beta-MoSi2 (P6222), interstitial Fe
functional: DD-RSH-CAM
distance between Fe and its nearest neighbor Si in the 0 charge state: 2.07 Å
distance between Fe and its nearest neighbor Si in the -1 charge state: 2.04 Å

Co(CO)(PH3)⁺ + NO + 2e⁻ channel in electron ionization of gas-phase Co(CO)(NO)(PH3)
functional: r²SCAN-D4//ωB97X-D3(BJ)
remark: not checked against measurements
reaction threshold energy from thermochemistry at 0 K: 8.95 eV

gaseous TiCp(NH2)3⁺, doublet, rearranged, cation of: triamido(cyclopentadienyl)titanium
functional: ωB97X-D3(BJ)
zero-point energy correction: 4.480 eV

polar orthorhombic (Pca21) HfO2 with uncompensated vacancies on 3.12% of the O sites, stress-free, Hf32O62 cell
functional: GGA-PBEsol
remark: not checked against measurements
calculated bandgap (counting any defect levels): 1.30 eV

polar orthorhombic (Pca21) Hf0.5Zr0.5O2 with Co on 6.25% of the cation sites and compensating vacancies on 3.12% of the O sites, stress-free, one quasi-random Hf15Zr15Co2O62 cell, uniform polarization reversal with the polar and spacer layers swapping roles
functional: HSE06 on r²SCAN+rVV10 geometries
calculated bandgap (at the transition state): 4.57 eV

Cu (Fm-3m), Be on Cu's site
functional: r2SCAN meta-GGA
relaxation volume V_rel calculated with a supercell of 216 lattice sites: -3.0 Å^3
shortest defect–Cu distance: 2.49 Å
Q_Bader(Be), defect atom: 1.26 e

Ni* on Ni/Si-terminated NiSi(111), 1.16 nm² cell
functional: optB88-vdW//rev-vdW-DF2
remark: not checked against measurements
average formation energy per adsorbate at a coverage of 0.9 nm⁻², relative to bulk Ni: -0.49 eV
average formation energy per adsorbate at a coverage of 2.6 nm⁻², relative to bulk Ni: -0.51 eV
average formation energy per adsorbate at a coverage of 5.2 nm⁻², relative to bulk Ni: -0.31 eV
average formation energy per adsorbate at a coverage of 7.8 nm⁻², relative to bulk Ni: -0.20 eV

anion-doped polar o-ZrO2 with 3.12% of the anion sites occupied by N and 1.56% of the O sites vacant as charge compensation, stress-free, Zr32O61N2 cell, uniform polarization reversal with oxygen crossing the cation planes, through Pbcm
functional: HSE06 on r²SCAN+rVV10 geometries
calculated bandgap (at the transition state): 4.07 eV